DFT results

Crystal & Functional & Remark & Result \\
\hline
P42/nmc HfO2(001) on P-1 HfZrO4(001) [baddeleyite (001)] & r2SCAN+rVV10 with HSE06 band edges & - & valence band step from HfZrO$_4$ to HfO$_2$ -0.46 eV; conduction band step from HfZrO$_4$ to HfO$_2$ 0.48 eV \\
NdAlO$_3$(10$\bar{1}$1) [R$\bar{3}$c] on top of CdCl$_2$(0001) [R$\bar{3}$m] & r2SCAN+rVV10 with HSE06 band edges & 4f levels left out & valence band step from CdCl$_2$ to NdAlO$_3$ 1.84 eV; conduction band step from CdCl$_2$ to NdAlO$_3$ 2.65 eV \\
I4/mmm K2MgH4(001) on Cmce Ba5Sb4(100) & r2SCAN+rVV10 with HSE06 band edges & - & valence band step from Ba$_5$Sb$_4$ to K$_2$MgH$_4$ -1.23 eV; conduction band step from Ba$_5$Sb$_4$ to K$_2$MgH$_4$ 2.66 eV \\
P42/mnm MgSb2O6(100) on Fm-3m PbSe(100) & r2SCAN+rVV10 with HSE06 band edges & - & valence band step from PbSe to MgSb$_2$O$_6$ -3.36 eV \\
Sr$_4$P$_2$O(001) [I4/mmm] on top of AlGa$_3$N$_4$(010) [Cm] [wurtzite (11-20)] & r2SCAN+rVV10 with HSE06 band edges & - & valence band step from AlGa$_3$N$_4$ to Sr$_4$P$_2$O 1.65 eV; conduction band step from AlGa$_3$N$_4$ to Sr$_4$P$_2$O -0.17 eV \\
P4mm BaTiO3(100) on Fd-3m Si(100) & r2SCAN+rVV10 with dielectric-dependent hybrid r2SCAN band edges & this method missed its lab check & valence band step from Si to BaTiO$_3$ -2.26 eV; conduction band step from Si to BaTiO$_3$ 0.27 eV \\
Fm-3m PbSe(110) on Fm-3m SrO(100) & r2SCAN+rVV10 with HSE06 band edges & - & valence band step from SrO to PbSe 1.52 eV \\
Pbcn MgNb2O6(110) on I41/a CaZnF4(001) & r2SCAN+rVV10 with HSE06 band edges & - & valence band step from CaZnF$_4$ to MgNb$_2$O$_6$ 1.72 eV; conduction band step from CaZnF$_4$ to MgNb$_2$O$_6$ -0.92 eV \\